Computed values

Compound & Symmetry & System & Method & Remark & Result & experiment \\
\hline
Mo4AlSnC2 & P-6m2, no. 187 & - & optB88-vdW & doubtful: it includes the strain energy of another functional's geometry & formation energy 0.0 eV/atom & - \\
Li3MoO3F3 & R3 & +2% biaxial strain in the (0001) plane, other dimensions held & PBEsol & - & calculated smallest direct gap 4.169 eV & - \\
NbRhCo4 & F-43m, no. 216 & - & PET-OMat-S (machine-learned potential) & - & volume 12 Å³/atom & - \\
LuGaO3 & Imma, no. 74 & - & PBEsol & - & lowest optical phonon at the zone centre (negative if imaginary) -106.4 cm⁻¹; mean electronic relative permittivity 4.584; long-wavelength refractive index (mean over directions) 2.141 & - \\
ZnSe & - & - & LDA+U & - & calculated smallest direct gap 1.653 eV & band gap = 2.58 eV (sphalerite, at Γ) \\
MgVO3 & Cmcm & -2% uniaxial strain along [001] & HSE06 & - & largest spin moment on one atom 0.783 μB; energy relative to the unstrained cell 3.813 meV/atom; uniaxial stress, positive in tension -4.424 GPa & - \\
Ca4SnN4 & P-1 & - & TASK & doubtful & hole mass (harmonic mean over directions) 1.488 m_e & - \\
IrPdCuAl & F-43m, no. 216 & under uniaxial strain of +0.5% in the [110] direction & r²SCAN & - & density 12.10 g/cm³; mean distance to the nearest neighbour 2.584 Å; shortest distance from Cu to its first shell of neighbours 2.585 Å; longest distance from Cu to its first shell of neighbours 2.592 Å; mean transverse strain -0.161 % & - \\
Mg2Cd3S3Se2 & R3m & +3% biaxial strain in the (0001) plane & OFR2 & - & energy relative to the unstrained cell 11.42 meV/atom; mean in-plane stress, positive in tension 2.645 GPa & - \\
KNa2SbO4 & I-42m, no. 121 & - & HSE06+BSE & - & binding energy of the lowest direct exciton 1.470 eV; energy of the lowest bright exciton 3.563 eV; refractive index at 589 nm with excitons 1.847 & - \\
ZrOTe & P4/nmm, no. 129 & - & HSE06 & - & volume 21 Å³/atom & - \\
Ga3Al3P4As2 & P3m1 & - & PBEsol & - & formation energy -0.4 eV/atom & - \\
CaZn5O6 & C222, no. 21 & - & BEEF-vdW & - & mean electron effective mass 0.24 m_e & - \\
CrGaNbVO8 & Cm & - & B3PW91 & - & calculated band gap 4.2 eV & - \\
K2BaSnI6 & R3, no. 146 & under uniaxial strain of -0.8% in the [11-20] direction & HSE06 & - & mean transverse strain 0.320 % & - \\
CdZnSn2Sb4 & I-4, no. 82 & pressurized to 4.5 GPa & r²SCAN & - & lowest optical phonon at the zone centre (negative if imaginary) 28.94 cm⁻¹ & - \\